Calculated properties

formula	system	method	remark	result
low-density amorphous structure of InGaZnO4 at 4.75 grams per cubic centimetre	Zn atom (bonded to 4 O; 2.58 Å from the defect) at interstitial H (charge +1; as a hydroxyl; nearest metals Zn at 2.5 Å, Ga at 2.6 Å, Zn at 2.6 Å, In at 2.6 Å and In at 2.8 Å)	r2SCAN	such values missed their lab check; a learned potential made the glass; the sign means little, as η is near 1	quadrupole coupling C_Q of ⁶⁷Zn 14.9 MHz; field-gradient asymmetry η 0.94
amorphous 1:1:2 indium-gallium-zinc oxide	Zn atom (bonded to 4 O; 3.71 Å from the defect) at an O vacancy holding one H (charge +1; as H on metal; the missing O was bonded to 1 Ga and 2 Zn; nearest metals Zn at 1.7 Å, Zn at 1.8 Å, Ga at 2.6 Å, Zn at 3.1 Å and Ga at 3.2 Å)	LAK on r²SCAN geometries	such values missed their lab check; a learned potential made the glass	quadrupole coupling C_Q of ⁶⁷Zn 29.1 MHz